DFT results

[EV93] rhombohedral Na₂PbGeCl₆ in R3: hole mass (harmonic mean over directions) = 1.390 m_e
[WC] orthorhombic Rb₂Li₂TeSe in Imma (remark: doubtful): hole mass (harmonic mean over directions) = 0.845 m_e
[GLLB-SC] tetragonal ZnSiN₂ in I4̄2d: hole mass (harmonic mean over directions) = 1.364 m_e
[r2SCAN] rhombohedral mercury cadmium sulfide Hg₃Cd₅S₈ in R3m: hole mass (harmonic mean over directions) = 0.239 m_e
[TASK] monoclinic Zn₄TaPN₆ in Cm: hole mass (harmonic mean over directions) = 1.132 m_e
[PBEsol] monoclinic scandium aluminum nitride Sc₂AlN₃ in P2/m (remark: doubtful: the gap is so narrow that the bands may be inverted): hole mass (harmonic mean over directions) = 0.270 m_e
[rev-vdW-DF2] Na6OPo2 in P-3m1: hole mass (harmonic mean over directions) = 0.919 m_e
[r2SCAN] rhombohedral CdPb₃S₃Se in R3m: hole mass (harmonic mean over directions) = 0.733 m_e
[LDA] rhombohedral LiYOSe in R3m (remark: doubtful): hole mass (harmonic mean over directions) = 0.523 m_e
[PBEsol] monoclinic KNaYScSe₄ in P2/m: hole mass (harmonic mean over directions) = 0.382 m_e, shear modulus (Hill average) = 25.73 GPa, Young's modulus (Hill average) = 64.13 GPa, Poisson's ratio (Hill average) = 0.246, longitudinal speed of sound in a polycrystal = 4.289 km/s
[optB88-vdW] orthorhombic Ba₃Br₅Cl in Amm2 (remark: doubtful): hole mass (harmonic mean over directions) = 1.432 m_e
[PBEsol] trigonal CaPbSeO₆ in P312 (remark: doubtful): hole mass (harmonic mean over directions) = 4.296 m_e
[AM05] cubic titanium iridium phosphide TiIrP in F4̄3m: hole mass (harmonic mean over directions) = 0.489 m_e
[HSE06] rhombohedral NaSrSCl in R3m (remark: doubtful): hole mass (harmonic mean over directions) = 1.505 m_e
[HLE17] orthorhombic YTiNO₂ in I2₁2₁2₁: hole mass (harmonic mean over directions) = 0.994 m_e
[r2SCAN+D3(BJ)] Hg3Sb2Cl2 in P-1 (remark: doubtful: the gap is so narrow that the bands may be inverted): hole mass (harmonic mean over directions) = 0.175 m_e
[mTASK] Rb2PbZn2S4 in C2/m: hole mass (harmonic mean over directions) = 1.179 m_e
[WC] rhombohedral lithium magnesium phosphide LiMgP in R3̄m: hole mass (harmonic mean over directions) = 0.417 m_e
[SCAN] tetragonal cadmium zinc sulfide CdZn₂S₃ in I4̄m2, (001)-plane biaxial strain: +2.25%, cell clamped out of plane: hole mass (harmonic mean over directions) = 0.402 m_e
[r2SCAN+D3(BJ)+SOC] ZrIrP in F-43m: hole mass (harmonic mean over directions) = 0.257 m_e
[r2SCAN] tetragonal scandium tantalum oxide ScTaO₄ in I4̄m2: hole mass (harmonic mean over directions) = 1.829 m_e
[PBEsol] monoclinic CdZn₂SSe₂ in Cm: hole mass (harmonic mean over directions) = 0.243 m_e, shear modulus (Hill average) = 24.65 GPa, Young's modulus (Hill average) = 65.50 GPa, Poisson's ratio (Hill average) = 0.329, longitudinal speed of sound in a polycrystal = 4.302 km/s
[r2SCAN+D4] rhombohedral Te₂P₂S in R3̄m: hole mass (harmonic mean over directions) = 0.263 m_e
[r2SCAN] Ge2SnS2Te in P3m1: hole mass (harmonic mean over directions) = 0.371 m_e
[PBEsol] triclinic ZnTlAlSeS₂Te in P1: hole mass (harmonic mean over directions) = 0.210 m_e, shear modulus (Hill average) = 18.73 GPa, Young's modulus (Hill average) = 48.22 GPa, highest zone-centre vibration of the computed cell = 419.5 cm⁻¹, energy of mixing from ZnTlAlSe3Te and ZnTlAlS3Te in the P1 structure = -0.622 meV/atom, Poisson's ratio (Hill average) = 0.287
[PBEsol] LiZrRhPb in F-43m (remark: doubtful): hole mass (harmonic mean over directions) = 0.916 m_e
[r2SCAN] Ba2As2O7 in Imma: hole mass (harmonic mean over directions) = 1.477 m_e
[LDA] orthorhombic yttrium niobium oxide YNbO₄ in Cmmm: hole mass (harmonic mean over directions) = 2.034 m_e
[MS1] KMgVO4 in Cmcm: hole mass (harmonic mean over directions) = 2.194 m_e
[PBEsol] rhombohedral Al₂PAs in R3̄m: hole mass (harmonic mean over directions) = 0.240 m_e, shear modulus (Hill average) = 38.21 GPa, Young's modulus (Hill average) = 97.25 GPa, elastic constant C11 = 128.3 GPa, elastic constant C12 = 44.85 GPa
[rev-vdW-DF2] monoclinic MgZn₄Te₂Se₃ in Cm: hole mass (harmonic mean over directions) = 0.219 m_e
[r2SCAN] tetragonal Rb₂TeCl₆ in I4/m (remark: doubtful): hole mass (harmonic mean over directions) = 2.014 m_e